Relaxed structures from a DFT study of Ir(hfac)(CO)2 adsorbed on Ir(211) precovered with 7.7 NH per nm²

They can include metastable forms and reference structures, such as a clean host or a free molecule. Learned potentials proposed many of the starting structures, and made any amorphous part.

A slab (C7F6H15Ir121N14O4), relaxed in rev-vdW-DF2 with the first 60 atoms held:
167
Lattice="13.643 0 0 -2.7286 13.3674 0 0 0 32.5" pbc="T T F"
Ir 6.822 0 6
Ir -0.273 1.337 6
Ir 6.276 2.674 6
Ir -0.819 4.01 6
Ir 5.73 5.347 6
Ir -1.364 6.684 6
Ir 5.184 8.02 6
Ir -1.91 9.357 6
Ir 4.639 10.694 6
Ir -2.456 12.031 6
Ir 2.183 0.446 6.788
Ir 8.732 1.782 6.788
Ir 1.637 3.119 6.788
Ir 8.186 4.456 6.788
Ir 1.091 5.792 6.788
Ir 7.64 7.129 6.788
Ir 0.546 8.466 6.788
Ir 7.094 9.803 6.788
Ir 0 11.139 6.788
Ir 6.549 12.476 6.788
Ir 11.187 0.891 7.575
Ir 4.093 2.228 7.575
Ir 10.642 3.565 7.575
Ir 3.547 4.901 7.575
Ir 10.096 6.238 7.575
Ir 3.002 7.575 7.575
Ir 9.55 8.912 7.575
Ir 2.456 10.248 7.575
Ir 9.004 11.585 7.575
Ir 1.91 12.922 7.575
Ir 0 0 8.363
Ir 6.549 1.337 8.363
Ir -0.546 2.674 8.363
Ir 6.003 4.01 8.363
Ir -1.091 5.347 8.363
Ir 5.457 6.684 8.363
Ir -1.637 8.02 8.363
Ir 4.912 9.357 8.363
Ir -2.183 10.694 8.363
Ir 4.366 12.031 8.363
Ir 9.004 0.446 9.151
Ir 1.91 1.782 9.151
Ir 8.459 3.119 9.151
Ir 1.364 4.456 9.151
Ir 7.913 5.792 9.151
Ir 0.819 7.129 9.151
Ir 7.367 8.466 9.151
Ir 0.273 9.803 9.151
Ir 6.822 11.139 9.151
Ir -0.273 12.476 9.151
Ir 4.366 0.891 9.938
Ir 10.914 2.228 9.938
Ir 3.82 3.565 9.938
Ir 10.369 4.901 9.938
Ir 3.274 6.238 9.938
Ir 9.823 7.575 9.938
Ir 2.729 8.912 9.938
Ir 9.277 10.248 9.938
Ir 2.183 11.585 9.938
Ir 8.732 12.922 9.938
Ir 6.804 0 10.691
Ir 13.348 1.341 10.706
Ir 6.259 2.669 10.714
Ir 12.812 4.008 10.723
Ir 5.712 5.344 10.711
Ir 12.267 6.676 10.706
Ir 5.174 8.013 10.708
Ir 11.713 9.362 10.705
Ir 4.61 10.69 10.717
Ir 11.176 12.026 10.715
Ir 8.177 4.452 11.436
Ir 7.072 9.803 11.449
Ir -0.001 11.133 11.446
Ir 2.16 0.436 11.495
Ir 8.704 1.779 11.511
Ir 1.632 3.121 11.455
Ir 1.08 5.788 11.467
Ir 7.615 7.152 11.542
Ir 0.514 8.465 11.481
Ir 6.518 12.477 11.497
Ir 11.204 0.898 12.254
Ir 4.086 2.232 12.273
Ir 10.631 3.563 12.318
Ir 3.52 4.895 12.34
Ir 10.096 6.241 12.294
Ir 2.992 7.568 12.298
Ir 9.569 8.918 12.272
Ir 2.447 10.223 12.297
Ir 8.999 11.588 12.293
Ir 1.907 12.923 12.269
Ir 6.545 1.295 13.087
Ir 12.495 5.357 13.148
Ir 5.442 6.677 13.063
Ir 11.985 8.04 13.075
Ir 4.848 9.337 13.141
Ir 4.341 12.069 13.084
Ir 10.88 13.365 13.073
Ir 13.04 2.641 13.171
Ir 5.955 3.983 13.16
Ir 11.4 10.702 13.18
Ir 8.97 0.419 13.838
Ir 1.895 1.763 13.813
Ir 8.409 3.118 13.831
Ir 7.891 5.749 13.805
Ir 0.815 7.17 13.798
Ir 0.256 9.778 13.827
Ir 6.755 11.125 13.798
Ir -0.23 12.513 13.843
Ir 1.375 4.457 13.974
Ir 7.349 8.388 13.978
Ir 4.364 0.817 14.609
Ir 10.827 2.202 14.636
Ir 9.835 7.562 14.635
Ir 2.23 11.68 14.624
Ir 3.847 3.564 14.716
Ir 10.434 4.854 14.739
Ir 3.434 6.173 14.739
Ir 2.661 8.903 14.716
Ir 9.273 10.261 14.684
Ir 8.711 12.922 14.657
N 0.54 2.816 14.826
N 7.063 4.241 14.835
N -0.016 5.675 14.8
N 5.939 9.588 14.796
N -1.053 10.949 14.807
N 10.015 0.636 15.598
N 8.522 8.676 15.649
H -0.412 5.603 15.744
H 5.557 9.51 15.745
H 0.139 2.749 15.77
H 6.597 4.255 15.753
H -1.416 10.902 15.765
N 4.405 2.138 15.948
N 2.709 10.44 15.949
N 10.456 6.337 15.977
N 3.317 7.615 15.989
N 9.224 11.661 16.038
N 11.06 3.511 16.079
N 4.258 4.96 16.092
H 9.696 0.571 16.572
H 8.216 8.572 16.625
H 4.837 2.237 16.873
H 3.665 4.872 16.936
H 8.748 11.576 16.948
H 10.517 3.412 16.951
H 10.403 6.344 17.002
H 3.623 7.677 16.967
H 2.86 10.462 16.963
F 1.028 4.683 17.501
C 0.613 4.555 18.793
F -0.48 5.338 18.938
F 0.231 3.271 18.967
O 2.781 9.773 19.245
O 2.012 6.229 19.645
C 1.73 4.975 19.746
C 3.023 8.799 19.823
H 1.989 2.998 20.52
C 2.336 4.026 20.564
Ir 3.433 7.237 20.702
C 3.374 4.344 21.439
O 3.908 5.498 21.641
C 4.719 8.143 21.667
F 5.333 3.134 22.007
F 3.443 2.041 22.097
C 4.015 3.251 22.296
O 5.532 8.703 22.263
F 3.91 3.547 23.61
